Simulation summary

Q: What does r2SCAN give for Ba2CuSi2O7 in #113?
A: The E_form is -2.81 eV/atom.

Q: What does HSE06 give for a neutral Ge-on-Ni antisite defect in NiIn2GeO6 in #146 (40-atom simulation cell)?
A: The mean outward displacement of first-shell atoms from the defect site is 0.104 angstrom and the maximum atomic displacement in the host lattice is 0.187 angstrom.

Q: What does r2SCAN+SOC give for La8Bi2AsP3Te2 in #12 (remark: doubtful: it includes the strain energy of another functional's geometry)?
A: The E_form is -1.73 eV/atom.

Task: estimate the r2SCAN result for Cu substituting for Cr in CrRh2Sb in I4/mmm (1 in 8).
Answer: electronic DOS in a window of about ±0.4 eV centered on the Fermi energy 0.475 states/eV per atom, spin polarization near the Fermi level 9.41 %, total spin moment per cell 4.345 Bohr magnetons and maximum local spin moment 3.483 Bohr magnetons